Computed values

The (110) face of La-Y-Ga compound LaYGa2 (space group P4/mmm) (5.1 Å thick layer) was studied in PBEsol, where its work function φ equals 3.0 eV.

Within PBEsol, a (101) slab of Ta-W-Mn compound Ta3WMn2 (approximately 12 Å thick, {310} in cubic notation, with chromium replacing the outermost manganese) is found to have a work function φ of 4.1 eV.

The (010) face of barium calcium silicide BaCaSi (space group Pnma) (5.0 Å thick layer) was studied in PBEsol, where its work function φ equals 2.0 eV.

Within PBEsol, the (010) face of gold silver germanide Au6Ag2Ge (space group Cmmm) (14.1 Å thick layer) is found to have a work function φ of 5.1 eV.

Within rVV10, the (11-20) surface of hcp Sn (space group P63/mmc) (10.1 Å film) is found to have a work function φ of 4.1 eV. Experiment gives Sn (phase not stated) a work function of 4.42 eV (relatively uncertain value, contact potential difference).

A V_S^0 center (next to 1 Ta and 2 W) in a sheet of tantalum tungsten molybdenum sulfide Ta2W2MoS10 (calculated in a cell of 30 atoms) was studied in PBEsol (remark: doubtful: the result may have an error that comes from the set-up or the analysis), where its work function φ equals 5.7 eV.

The (110) face of Nb-W compound Nb5W3 (space group P4/mmm) (9.1 Å thick layer) was studied in PBEsol, where its work function φ equals 4.6 eV.

Within r2SCAN, the (11-20) face of magnesium titanium carbide MgTi2C (space group R-3m) (6.1 Å thick layer) is found to have a work function φ of 3.3 eV.

Within PBEsol, the (001) face of La-Sn compound LaSn (space group Cmcm) (13.2 Å thick layer) is found to have a work function φ of 3.2 eV.

Within HSE06, the (110) face of Sc-Rh-Ni compound Sc3RhNi2 (space group P4/mmm) (4.4 Å thick layer) is found to have a work function φ of 3.4 eV.

Within AM05, the (100) face of Cu-Al compound Cu3Al5 (space group C2/m) (13.9 Å thick layer) is found to have a work function φ of 4.2 eV.

The (11-20) surface of LaIrAl2 (space group R3m) (8.7 Å film) was studied in HSE06, where its work function φ equals 3.8 eV.

A (110) slab of Pd-Au-In compound PdAuIn2 (with a thickness of about 12 Å) was studied in HSE06, where its work function φ equals 4.4 eV.

Within PBEsol, a (100) slab of Ti-Mo-Al compound TiMo2Al2 (film thickness ~10 Å, plane indexed on the ordered lattice, Pt replacing the outermost Al atoms) is found to have a work function φ of 4.4 eV.

The (10-10) surface of Sc3Pd2In3 (space group P-62m) (6.4 Å film) was studied in PBEsol, where its work function φ equals 3.7 eV.

The (100) face of cobalt titanium sulfide CoTi2S4 (space group C2/m) (16.4 Å thick layer) was studied in r2SCAN (remark: doubtful), where its work function φ equals 3.3 eV.

Within HSE06, a Sb_Pt center in a sheet of platinum selenide PtSe4 (substitution level 1/4) is found to have a work function φ of 5.0 eV.

an AuV4SiC2(11-20) slab (space group P-6m2) (7.3 Å thick layer) was studied in vdW-DF-C09, where its work function φ equals 4.0 eV.

Within r2SCAN+SOC, the (100) surface of ScTiIr (space group Pnma) (9.7 Å film) is found to have a work function φ of 2.9 eV.

The (10-10) face of La-Pd-Ni-Sn compound La3Pd2NiSn3 (space group P-62m) (13.1 Å thick layer) was studied in PBEsol, where its work function φ equals 2.8 eV.

The (100) surface of Ca3Pd2Au7 (space group C2/m) (13.5 Å film) was studied in MS0, where its work function φ equals 3.9 eV.

Within PBEsol, the (101) face of Zr-Ta-Al compound ZrTa2Al4 (space group I4/mmm) (12.6 Å thick layer) is found to have a work function φ of 4.6 eV.

The (110) surface of MgRuIrGe (space group F-43m) (6.4 Å film) was studied in r2SCAN, where its work function φ equals 4.4 eV.

Within PBEsol, the (0001) surface of Ti2TaMo2 (space group R-3m) (4.6 Å film) is found to have a work function φ of 3.7 eV.